Q: What does optB88-vdW give for MnZnS2 (space group P-3m1) (remark: not the ground state)?
A: The volume per atom is 17 A^3/atom.

Q: What does PBEsol give for Mg2 Mn1 Se3 (space group C2/m) (+1% isotropic strain within the (100) plane)?
A: The longest Mn bond length in the first coordination shell is 2.728 Å and the strain perpendicular to the (100) plane is -0.658 %.

Q: What does MACE-MPA-0 (machine-learned potential) give for LiFeO2 (lithium iron(III) oxide) (space group R-3m) (remark: doubtful: the cell is unstable against strain in DFT)?
A: The VRH shear modulus G is 60.00 GPa, the polycrystalline Young's modulus (Hill) is 153.3 GPa, the elastic stiffness c11 is 264.5 GPa, the elastic stiffness c12 is 89.01 GPa, the elastic stiffness c13 is 37.32 GPa and the elastic stiffness c33 is 199.2 GPa.

Q: What does vdW-DF-C09 give for Cu3 Se2 (space group Cmm2) ((001) in-plane biaxial strain of -3.6%, no out-of-plane cell relaxation)?
A: The calculated bandgap energy is 0.0 eV.

Task: estimate the r2SCAN result for In1 Mn3 P1 Ti3 (space group Amm2) (remark: doubtful).
Answer: D(E) averaged from about 0.2 eV below to about 0.2 eV above E_F 0.704 states/eV per atom, DOS spin polarization near E_F -26.07 % and highest spin moment of any atom 2.634 μB

Q: What does MACE-MPA-0 (machine-learned potential) give for Mg1 O3 Pb1 (space group R3c)?
A: The volume per atom is 12 A^3/atom.

Task: estimate the r2SCAN result for cubic perovskite barium titanium oxide.
Answer: CBM effective mass 0.64 m_e
In experiments on BaTiO3 (P4mm), the electron mass is 6.5 m_e.

Q: What does PBE give for C1 Ge3 (space group C2/m) (+2% isotropic strain within the (010) plane)?
A: The volume per atom is 18 A^3/atom.